r2SCAN+rVV10//rev-vdW-DF2 gives HI(ads) on Cl-precovered Rh(111) with an Cl areal density of 6.0 × 10^14 cm⁻² (in-plane cell area 1.01 nm²) (remark: the same calculation in rev-vdW-DF2 missed its lab check on clean surfaces; an adsorbed state may be short-lived; the slab's lower magnetic state isn't used) a change in adsorption energy from the clean surface (positive if weaker) of -0.05 eV. r2SCAN+rVV10//rev-vdW-DF2 gives Mo(CH2CHCH2)Cp(CO)2 adsorbed on Mo(110) precovered with 9.1 CO per nm² (1.75 nm² cell) (remark: the same calculation in rev-vdW-DF2 missed its lab check on clean surfaces; it may split as it lands) a change in adsorption energy from the clean surface (positive if weaker) of 2.35 eV.